Crystal & Space group & Case & Functional & Remark & Result \\
\hline
tetragonal Heusler Rh$_{2}$FeSb & - & - & SevenNet-l3i5 (machine-learned potential) & - & formation energy per atom -0.26 eV atom⁻¹ \\
BaSrCa$_{2}$As$_{2}$O & I4mm, No. 107 & - & MS2 & - & conduction-band effective mass 0.25 m_0 \\
CaZnSi & P6$_{3}$/mmc, No. 194 & - & HISS & without LO-TO splitting & top zone-centre optical mode 332 1/cm \\
ordered MgS$_{0.25}$Te$_{0.75}$ & Amm2, No. 38 & - & vdW-DF-C09 & - & volume 31.0 Å^3/atom \\
ordered W$_{0.5}$Mo$_{0.5}$Pd$_{2}$ & P4/mmm, No. 123 & - & DFT (r2SCAN) & - & volume 15.0 Å^3/atom \\
rhombohedral nickel carbide & - & -1% (10$\bar{1}$0) biaxial strain & HSEsol & - & calculated bandgap 0.00 eV \\
HfTi$_{5}$Mo$_{2}$Ga$_{4}$ & C2/m, No. 12 & +1.6% (001) biaxial strain & OFR2 & - & average DOS within approximately ±0.4 eV of the Fermi level 0.598 states/eV per atom \\
MgSiAs$_{2}$ (magnesium silicon arsenide) & Cm, No. 8 & - & DFT (LDA) & - & formation energy per atom -0.25 eV atom⁻¹ \\
Be3Hg2Se3Te2 & Cm & - & WC & doubtful: it includes the strain energy of another functional's geometry & formation energy per atom -0.38 eV atom⁻¹ \\
Ga$_{2}$B$_{2}$P$_{3}$Sb & R3m, No. 160 & - & PET-OMAD-S (machine-learned potential) & - & lowest optical-branch frequency at the BZ center (negative for an imaginary mode) 64.58 1/cm \\
NiAs-type IrSn & P6$_{3}$/mmc, No. 194 & - & MS1 & - & average DOS within approximately ±0.2 eV of the Fermi level 0.392 states/eV per atom; average Fermi velocity 8.062 10⁵ m/s \\
Cd$_{5}$SSe$_{2}$Te$_{2}$ & R3m, No. 160 & - & Stillinger-Weber (force field) & - & elastic constant C$_{44}$ 24.73 GPa; Poisson's ratio (Voigt–Reuss–Hill average) 0.274; longitudinal acoustic velocity (polycrystalline average) 3.833 km/s; transverse acoustic velocity v$_{T}$ in polycrystalline form 2.140 km/s; Debye temperature from elastic wave velocities 229.7 K \\
Pt$_{5}$GaP & P4/mmm, No. 123 & -1.5% uniaxial deformation along [110] & r²SCAN+SOC & - & average DOS within approximately ±0.2 eV of the Fermi level 0.167 states/eV per atom; energy difference ΔE with respect to the unstrained lattice 3.481 meV/atom; applied uniaxial stress (σ > 0 for tension) -5.092 GPa \\
Hf3ZrTi2Au3Cu3 & Cmm2 & -1.2% uniaxial strain along [001] & DFT (r2SCAN) & - & lattice parameter along the a axis 4.735 Å; lattice constant b 14.22 Å; c lattice constant 6.143 Å; ρ 12.08 g/cc; mean nearest-neighbor separation 2.737 Å; shortest Hf nearest-neighbour distance 2.742 Å \\
ordered PbSe$_{0.6}$Te$_{0.4}$ & Immm, No. 71 & 2 GPa & DFT (PBEsol) & - & lowest optical-branch frequency at the BZ center (negative for an imaginary mode) 18.13 1/cm \\
ordered BaS$_{0.5}$Se$_{0.5}$ & R$\bar{3}$m, No. 166 & - & DFT (r2SCAN) & - & volume 34.8 Å^3/atom \\